With MACE-MPA-0 (machine-learned potential), we obtain for hexagonal La5Sn3 (P6_3/mcm) (+3% biaxial strain in the (10-10) plane, other dimensions held) a strain-induced change in total energy of 14.85 meV atom⁻¹ and a mean biaxial stress (tension positive) of 2.291 GPa.
Calculations on MoPt2Si3 (Pmc21) (+3% uniaxial strain along [100]) with PET-OMat-S (machine-learned potential) yield a strain-induced change in total energy of 7.673 meV atom⁻¹ and a uniaxial stress σ (positive in tension) of 5.622 GPa.
With DFT (PBE), we obtain for tetragonal WCrO6 (P4/mmm) (-3% biaxial strain in the (001) plane) a strain-induced change in total energy of 45.91 meV atom⁻¹ and a mean biaxial stress (tension positive) of -20.44 GPa.
With MACE-MPA-0 (machine-learned potential), we obtain for MoZr2TiSi8 (Amm2) (+3.6% shear strain between [100] and [001]) a strain-induced change in total energy of 6.000 meV atom⁻¹ and a σ_shear of 3.468 GPa.
Calculations on monoclinic ZrCl4 (zirconium tetrachloride) (P2/c) (+1.2% uniaxial strain along [100]) with PET-MAD-S 1.6+D3(BJ) (machine-learned potential) yield a strain-induced change in total energy of 0.208 meV atom⁻¹ and a uniaxial stress σ (positive in tension) of 0.197 GPa.
With optB88-vdW, we obtain for wurtzite gallium nitride (P6_3mc) (-1.2% uniaxial strain along [1-100]) a strain-induced change in total energy of 1.446 meV atom⁻¹ and a uniaxial stress σ (positive in tension) of -3.332 GPa.
With DFT (PBEsol), we obtain for beta-gallium(III) oxide (-1.2% biaxial strain in the (001) plane) a strain-induced change in total energy of 3.665 meV atom⁻¹ and a mean biaxial stress (tension positive) of -3.798 GPa.
Calculations on tetragonal LiBeAs (P4/nmm) (-2% uniaxial strain along [100]) with PET-OMat-S (machine-learned potential) yield a strain-induced change in total energy of 2.844 meV atom⁻¹ and a uniaxial stress σ (positive in tension) of -3.135 GPa.
With DFT-LDA, we obtain for cubic TlO4Cl (F-43m) (+1.5% biaxial strain in the (001) plane) a strain-induced change in total energy of 1.192 meV atom⁻¹ and a mean biaxial stress (tension positive) of 0.745 GPa.
Calculations on hexagonal WS2 (tungsten disulfide) (P6_3/mmc) (-1.2% biaxial strain in the (0001) plane) with optB86b-vdW yield a strain-induced change in total energy of 5.079 meV atom⁻¹ and a mean biaxial stress (tension positive) of -3.708 GPa.
With DFT (PBEsol), we obtain for HfZrO4 (P-4m2) (-2.25% biaxial strain in the (001) plane, other dimensions held) a strain-induced change in total energy of 23.21 meV atom⁻¹ and a mean biaxial stress (tension positive) of -15.37 GPa.
Calculations on MgZnO2 (P3m1) (+1.5% biaxial strain in the (0001) plane) with rigid-ion Morse (force field) yield a strain-induced change in total energy of 3.818 meV atom⁻¹ and a mean biaxial stress (tension positive) of 3.390 GPa.
With DFT-LDA, we obtain for monoclinic SnGe2Se3 (C2/m) (+2.25% biaxial strain in the (010) plane, other dimensions held) a strain-induced change in total energy of 10.48 meV atom⁻¹ and a mean biaxial stress (tension positive) of 3.095 GPa.
With PBE+D3(BJ), we obtain for chalcopyrite copper indium diselenide (I-42d) (-1% uniaxial strain along [001]) a strain-induced change in total energy of 0.137 meV atom⁻¹ and a uniaxial stress σ (positive in tension) of -0.323 GPa.
Calculations on Si8C5Ge3 (Cm) (+2.4% uniaxial strain along [001], other dimensions held) with r2SCAN meta-GGA (remark: doubtful) yield a strain-induced change in total energy of 6.586 meV atom⁻¹.
Calculations on 6H-zinc selenide (+1.5% uniaxial strain along [1-100]) with Stillinger-Weber (force field) yield a strain-induced change in total energy of 1.193 meV atom⁻¹ and a uniaxial stress σ (positive in tension) of 1.148 GPa.